First-principles data

Crystal, Method, Remark, Activation barrier from the adsorbed reactant [eV]
elementary step SiHCl2* + * → SiHCl* + Cl* on Cu(111), rev-vdW-DF2, this method missed its lab check, 0.26
splitting of CHCHCHCHCH* into CHCHCHCH* + CH* on the mixed nitrogen/titanium-terminated TiN(100) surface, optB88-vdW//rev-vdW-DF2, the same calculation in rev-vdW-DF2 missed its lab check, 1.56
"surface reaction SiClF_ads → SiCl_ads + F_ads on CoSi(100), Co/Si termination", r²SCAN+rVV10//rev-vdW-DF2, the same calculation in rev-vdW-DF2 missed its lab check; the slab's lower magnetic state isn't used, 0.71
elementary step SiH2* + * → SiH* + H* on Mo(111), optB88-vdW//rev-vdW-DF2, the same calculation in rev-vdW-DF2 missed its lab check, 0.12